First-principles data

We ran PBEsol on Pb$_7$S$_5$Se$_2$ in C2/m, No. 12 and found that its formation energy is -0.55 eV per atom.
When CoNi2Si4 in R-3m is calculated with SCAN+rVV10, the theoretical E$_g$ is 0.00 eV.
When CoMnCaBaO$_5$ in I4/mmm, No. 139 ([001] axis strained uniaxially by +2%) is calculated with optPBE-vdW, the mean density of states in a window of roughly ±0.4 eV centred on E$_F$ is 0.492 states/eV per atom, the degree of spin polarisation around E$_F$ is -33.83 % and the largest on-site spin moment is 3.032 μB.
We ran PBEsol on Cu$_2$AgCl$_4$ in P$\bar{4}$2m, No. 111 (1 GPa) (remark: doubtful: the average over energy may be far from the value at the Fermi level itself, and can even change the other way) and found that its mean density of states in a window of roughly ±0.2 eV centred on E$_F$ is 1.006 states/eV per atom.
When RuAl$_2$ in P4/mmm, No. 123 is calculated with rSCAN (remark: doubtful: it includes the strain energy of another functional's geometry), the formation energy is -0.56 eV per atom.
We ran r²SCAN on CoPt3Al12 in P4/mmm (-1.5% biaxial strain in the (001) plane) and found that its strain perpendicular to the (001) plane is 1.018 %.
When GaCdCuS$_3$ in Cc, No. 9 (P1-ordered, unlike-pair fraction 71%) is calculated with HSE06, the total-energy difference E − E(ordered Cm) is 0.777 meV/atom.
We ran PBEsol on Al2SSeTe in #1 (P1 order with 62% unlike pairs) (remark: doubtful: it relaxed to a cell whose proportions differ from the given one's by over 8%) and found that its hole effective mass (harmonic mean over directions) is 0.901 mₑ, its Voigt–Reuss–Hill shear modulus is 18.14 GPa, its polycrystalline Young's modulus (Hill) is 45.13 GPa, its highest Gamma-point phonon wavenumber of the calculated cell is 420.7 cm^-1, its median optical transition energy is 5.040 eV and its total-energy difference E − E(ordered Cm) is -11.02 meV/atom.
We ran r²SCAN on Ag3TlZrS4 in P-43m and found that its hole effective mass (harmonic mean over directions) is 0.814 mₑ.
When ordered ZnGa$_{0.5}$Al$_{0.5}$ in C2/m, No. 12 (-2.4% (001) biaxial strain) is calculated with r²SCAN, the a-axis lattice constant is 8.883 Å, the length of lattice vector b is 2.747 Å, the c-axis lattice parameter is 5.025 Å, the density ρ is 6.295 g/cm³, the ⟨d$_{NN}$⟩ is 2.685 Å and the minimum first-shell distance around Al is 2.677 Å.
When Ga$_5$CoU in P4/mmm, No. 123 (+0.5% (001) biaxial strain) is calculated with r²SCAN, the strain perpendicular to the (001) plane is -0.344 %.
We ran HSE06 on TiAlAuSe$_4$ in I$\bar{4}$, No. 82 and found that its density ρ is 5.414 g/cm³, its ⟨d$_{NN}$⟩ is 2.427 Å, its a-axis lattice constant is 5.733 Å, its c-axis lattice parameter is 10.97 Å and its average distance from the Au site to its 4 nearest neighbors is 2.610 Å.